compound  space group  method  vibrational frequency with the highest IR intensity [cm-1]  intensity of the strongest IR band [km/mol]  total integrated IR intensity [km/mol]  highest polar LO phonon frequency [cm-1]
Sr2Ca2As2O  I4/mmm  r2SCAN+rVV10 and r2SCAN  389  1359  3588  431
GdRuO4  C2/c  r2SCAN and HSE06  491  1436  6822  770
CaS2O7  P-1  r2SCAN  1265  1368  5705  1357
CaMg(TeO3)2  C2/c  r2SCAN  601  1223  5585  863
BaCa2S3  P-3m1  r2SCAN+rVV10 and r2SCAN  210  1388  2576  325
Ag(BF4)3  R3c  r2SCAN and HSE06  656  2846  11280  1303
Tl2SeO4  Pnma  r2SCAN  820  733  3154  883
delafossite CuTaN2  -  r2SCAN  188  6383  8138  708
GaZrSbO6  P42nm  r2SCAN  403  2522  9061  791
HoPO4  I41/amd  r2SCAN  991  2152  4714  1189
2H-MoSe2  -  r2SCAN+rVV10 and r2SCAN  287  83.1  90.1  355
Ca2Pd3O8  R-3m  r2SCAN  503  5340  8456  665